Simulation summary

formula	space group	case	theory	result	experiment
In2 N1 P1	P3m1	-	PET-OMAD-S (machine-learned potential)	volume 20.2 Å³ per atom	-
Ag3 Al1	Pm-3m	-	EAM (force field)	bulk modulus 96 GPa	-
CdZnS2	P-4m2	under -1.5% of biaxial strain in the (001) plane	PBE+D3	theoretical widest gap near the Fermi level 1.337 eV; theoretical gap between filled and empty levels 1.337 eV	-
Bi2Te3 (bismuth(III) telluride)	R-3m	two-dimensional structure, 1L	HSE	ionization potential 5.75 eV	Bi2Te3 (R-3m): ionisation energy = 5.3 eV (photoemission threshold)